Calculations on Ag₂PdSn (No. 31) with DFT-PBEsol yield a formation energy of -0.22 eV per atom.

Calculations on PtPdTe₂Se₂ (No. 3) (2 + 2 superlattice) with DFT-PBEsol yield a formation energy of -0.36 eV per atom.

With MS2, we obtain for HfZrV₂Si₂Ge₂ (No. 25) (1 + 1 superlattice) (remark: doubtful: it includes the strain energy of another functional's geometry) a formation energy of -0.31 eV per atom.

Calculations on FePt₂Ni (No. 123) with MACE-MPA-0 (machine-learned potential) yield a formation energy of -0.21 eV per atom.

Calculations on TiSnS2TeSe (P3m1) (2 + 2 superlattice) with DFT (LDA) (remark: doubtful: it includes the strain energy of another functional's geometry) yield a formation energy of -0.82 eV per atom.

Calculations on PbSnSSe (No. 25) with MACE-MPA-0 (machine-learned potential) yield a formation energy of -0.49 eV per atom.

With PET-MAD-S 1.6 (machine-learned potential), we obtain for Mg3SbAs (P2/m) (1 + 1 superlattice) a formation energy of -0.61 eV per atom.

With DFT-PBE, we obtain for HfTiCN (No. 6) (2 + 2 superlattice) a formation energy of -1.34 eV per atom.